DFT results

r2SCAN predicts that ordered BaMg₀.₅Zn₁.₅Ga₂ (space group P4̄m2) has a shortest Zn–Ga bond length of 2.65 angstrom, a shortest Mg–Ga bond length of 2.73 angstrom and a shortest Ba–Zn bond length of 3.46 angstrom. r2SCAN predicts that Mg4Ni2GaAl (space group P-6m2) has a shortest Ni–Al bond length of 2.44 angstrom, a shortest Ni–Ga bond length of 2.44 angstrom and a shortest Mg–Ni bond length of 2.82 angstrom. r2SCAN gives Cd₂RuH₆ (space group Fm3̄m) a shortest Ru–H bond length of 1.68 angstrom and a shortest Cd–H bond length of 2.43 angstrom. r2SCAN gives Ga₁₂Zn₆Mg (space group R3̄) a shortest Zn–Ga bond length of 2.59 angstrom and a shortest Mg–Ga bond length of 2.73 angstrom. r2SCAN predicts that AgIrLa₂C (space group P4/mmm) has a shortest Ir–C bond length of 1.93 angstrom, a shortest La–C bond length of 2.70 angstrom and a shortest La–Ag bond length of 3.32 angstrom. r²SCAN+rVV10 predicts that ScZnNaCl₆ (space group P3̄1c) has a shortest Zn–Cl bond length of 2.46 angstrom, a shortest Sc–Cl bond length of 2.49 angstrom and a shortest Na–Cl bond length of 2.79 angstrom. r²SCAN+rVV10 gives C₆H₆KNaO₇ (space group P1̄) a shortest H–O bond length of 0.98 angstrom, a shortest H–C bond length of 1.09 angstrom, a shortest C–O bond length of 1.23 angstrom, a shortest Na–O bond length of 2.32 angstrom and a shortest K–O bond length of 2.63 angstrom. r2SCAN predicts that Ga₂Au₂Sc₅ (space group Cmce) has a distance between nearest gallium atoms of 2.48 angstrom, a shortest Sc–Au bond length of 2.80 angstrom and a shortest Sc–Ga bond length of 2.80 angstrom. r2SCAN predicts that PtPd₄Ta (space group C2/m) has a distance between nearest palladium atoms of 2.74 angstrom, a shortest Ta–Pd bond length of 2.76 angstrom and a shortest Ta–Pt bond length of 2.77 angstrom. r²SCAN+rVV10 gives C₁₂H₁₂N₂O₇ (space group P2₁2₁2) a shortest H–O bond length of 0.99 angstrom, a shortest H–N bond length of 1.04 angstrom, a shortest C–H bond length of 1.08 angstrom, a shortest C–O bond length of 1.23 angstrom and a distance between nearest carbon atoms of 1.36 angstrom. r2SCAN predicts that Ba₂La₃Cu₂CmO₁₀ (space group Amm2) has a shortest Cu–O bond length of 1.93 angstrom, a minimum Cm–O interatomic distance of 2.31 angstrom, a shortest La–O bond length of 2.37 angstrom and a shortest Ba–O bond length of 2.92 angstrom. r²SCAN+U predicts that spinel Cr₂HgO₄ has a shortest Cr–O bond length of 2.01 angstrom and a shortest Hg–O bond length of 2.20 angstrom. r2SCAN gives Ni₂YLiGe₂ (space group P3̄m1) a shortest Ni–Ge bond length of 2.37 angstrom, a shortest Li–Ni bond length of 2.53 angstrom and a shortest Y–Ge bond length of 2.99 angstrom. r²SCAN+rVV10 gives NpBr₃Cl (space group Pmma) a shortest Np–Cl bond length of 2.50 angstrom and a shortest Np–Br bond length of 2.66 angstrom. r2SCAN gives Zn₃Au₂Y (space group C2/m) a distance between nearest zinc atoms of 2.53 angstrom, a shortest Au–Zn bond length of 2.59 angstrom and a shortest Y–Au bond length of 3.00 angstrom. r2SCAN gives Ca2RhAs2 (space group C2/m) a shortest Rh–As bond length of 2.43 angstrom and a shortest Ca–As bond length of 2.88 angstrom.